DFT-HSE06 run on zinc-blende CdSe, uniaxial strain ∥ [111]: -3% finished: calculated smallest direct gap = 1.417 eV [experiment: unstrained CdSe (zincblende, F-43m): band gap = 1.7 eV (300 K)]
DFT-HSE06 run on NiCo3V2 in Cmmm finished: lowest ω_opt(Γ) (< 0 if imaginary) = 103.0 cm⁻¹
DFT-HSE06 run on La2Ag2ZnHgGa4 in C222 finished: enthalpy of formation = -0.5 eV per atom
DFT-HSE06 run on LaTaNi2Ge2 in P-3m1 finished: enthalpy of formation = -0.7 eV per atom
DFT-r2SCAN run on Zn2PCl2 in C2/m finished: mean atomic volume = 21 Å³ per atom
DFT-PBEsol run on VS in Pnma, +0.75% shear strain between [001] and [100] finished: N(E) within ~0.2 eV of E_F = 0.899 states/eV per atom, elastic strain energy = 0.342 meV per atom, tangential stress = 1.120 GPa
DD-r²SCANH run on PbLi2GeS4 in I-42m, uniaxial strain ∥ [001]: -1.2% finished: calculated smallest direct gap = 3.503 eV
PBEsol+U run on TlNiF6 in R-3 finished: N(E) within ~0.2 eV of E_F = 0.378 states/eV per atom, spin polarization ratio near the Fermi energy = 100 %, largest local magnetic moment (spin contribution) = 1.214 Bohr magnetons
rVV10 run on ordered Sn0.25Ge0.75O in P1, +0.75% biaxial strain parallel to (001) finished: mean atomic volume = 18 Å³ per atom
HSE06+D3(BJ) run on SnMgO3 in P21/m, -1.5% biaxial strain parallel to (001) finished: calculated smallest direct gap = 3.400 eV, elastic strain energy = 2.923 meV per atom, average in-plane stress (tensile positive) = -2.405 GPa
DFT-HSE06 run on CuAgLaCa in F-43m finished: N(E) within ~0.2 eV of E_F = 0.603 states/eV per atom, average v_F = 5.398 10⁵ m/s
DFT-HSE06 run on K2Na2TiTe4 in C222, -1% biaxial strain in the (100) plane (remark: without LO-TO splitting) finished: top zone-centre optical mode = 292 cm⁻¹
DFT-HSE06 run on Co7Ag in Fm-3m finished: net magnetic moment μ = 1.8 μB per atom
DFT-PBEsol run on MgBaGeSe4 in P4/nbm finished: enthalpy of formation = -1.1 eV per atom
PET-MAD-S 1.6 (machine-learned potential) run on PtPd2In in P4/mmm finished: mean atomic volume = 16 Å³ per atom
DFT-HSE06 run on Cu3Au-type InMg3 finished: mean atomic volume = 23 Å³ per atom
DFT-PBEsol run on Ca4Ta2O9 in P63/m (remark: without LO-TO splitting) finished: top zone-centre optical mode = 807 cm⁻¹
BLYP run on AlAsO4 in F-43m finished: VRH Poisson's ratio = 0.359, aggregate compressional wave velocity V_P = 7.995 km/s, polycrystalline transverse sound velocity = 3.752 km/s, elastic-constant Debye temperature T_D = 456.5 K
DFT-r2SCAN run on ordered In0.5Ga0.5BN2 in Amm2 finished: mean atomic volume = 9 Å³ per atom
DFT-r2SCAN run on AlRbCs2Cl6 in Fm-3m finished: mean atomic volume = 32 Å³ per atom
PET-MAD-S 1.6 (machine-learned potential) run on Ra2Rb2SO2 in C2/m finished: G_H = 15.61 GPa, E_VRH = 39.44 GPa, maximum zone-centre phonon frequency ω_max of the modelled cell = 321.2 cm⁻¹, ΔE_mix vs. C2/m Rb2Ra2O3 and C2/m Rb2Ra2S3 = 6.182 meV per atom, VRH Poisson's ratio = 0.264, aggregate compressional wave velocity V_P = 3.087 km/s
DFT-PBEsol run on PtHfSr in P4/nmm finished: elastic stiffness c33 = 68.89 GPa, elastic stiffness c44 = 20.70 GPa, unscreened plasma energy averaged over polarisation directions = 3.461 eV, bare in-plane plasma frequency ω_p,ab = 4.102 eV, c-axis unscreened plasma energy = 1.511 eV, bulk resistivity × MFP, directional mean = 17.08 10⁻¹⁶ Ω m²
WC run on MgRbSb in P4/nmm finished: calculated smallest direct gap = 1.158 eV
DFT (LDA) run on ordered In0.5Ga0.5Sb0.5As0.5 in P4/nmm (remark: doubtful: it includes the strain energy of another functional's geometry) finished: enthalpy of formation = 0.0 eV per atom
DFT (LDA) run on AlMn2Ge in I4mm, uniaxial strain ∥ [110]: +2% finished: lowest ω_opt(Γ) (< 0 if imaginary) = 105.8 cm⁻¹
r²SCAN-L run on B2 AlRu, -0.5% biaxial strain parallel to (110) finished: N(E) within ~0.2 eV of E_F = 0.805 states/eV per atom, average v_F = 5.468 10⁵ m/s, elastic strain energy = 0.892 meV per atom, average in-plane stress (tensile positive) = -2.061 GPa
DFT-PBEsol run on Al7As4Sb3 in R3m finished: mean atomic volume = 25 Å³ per atom
DFT-r2SCAN run on RbOsF6 in R-3m, on the lattice of CsOsF6 finished: calculated E_gap = 2.1 eV
LAK run on MgBaAs2 in P-6m2 (remark: doubtful: it includes the strain energy of another functional's geometry) finished: enthalpy of formation = -0.8 eV per atom
DFT-HSE06 run on ordered In2.5Ga0.5S4 in I-4, P = 6 GPa finished: mean atomic volume = 20 Å³ per atom
MS-PBEl run on CuAgInPd in P4mm finished: mean atomic volume = 16 Å³ per atom
DFT-r2SCAN run on Sc2CH2 in P-3m1 finished: N(E) within ~0.2 eV of E_F = 0.113 states/eV per atom